DFT results

Compound, Symmetry, Case, Functional, Theoretical minimum direct energy gap [eV]
Cu2CdSnSTe3, Cm, external pressure of 0.5 GPa, HISS+SOC, 1.070
SnPS3, R-3, under uniaxial strain of -2% in the [11-20] direction, HSE06, 2.395
magnesium monosulfide (MgS), F-43m, -, HSE06, 4.557
MgGeSnS3, P3m1, -, HSEsol, 0.768
elpasolite caesium silver indium chloride, -, -, PBEsol, 0.788
pyrochlore lutetium hafnate, Fd-3m, -, r²SCAN+D3(BJ), 3.167
In3Al3P5As, Cm, on the lattice of In3Al3P5Sb, HSE06, 2.090
InAl2N3, Imm2, -, GAM, 1.798
SeOF2, P1, -, optB86b-vdW, 3.897
CsNa2BiBr6, R3, -, HSE06, 4.517
CdHg2Zn2Se5, I-4m2, -, evGW@r²SCAN, 0.987
MgAl2GeN4, I-42m, -, LDA, 3.408